Task: estimate the HSE06 hybrid DFT result for RhPdCu6 in P4/mmm (on the lattice of RhNiCu6) (remark: doubtful).
Answer: average DOS within approximately ±0.2 eV of the Fermi level 0.360 states/eV per atom

Task: estimate the DFT-LDA result for Hf2In2N in R-3m.
Answer: average DOS within approximately ±0.2 eV of the Fermi level 0.386 states/eV per atom